Simulation summary

[SevenNet-l3i5 (machine-learned potential)] rhombohedral Al₃S₂ in R32, #155: mean atomic volume = 24.5 A^3/atom
[DFT (PBEsol)] tetragonal BaAg₂S₂ in I4/mmm, #139: lowest ω_opt(Γ) (< 0 if imaginary) = 47.16 1/cm
[r2SCAN+SOC] cubic CaPb₃ in Pm3̄m, #221 (remark: doubtful): average v_F = 4.881 10⁵ m/s
[GW (G0W0 from PBE)] rock-salt MgS in Fm-3m: computed energy band gap = 4.25 eV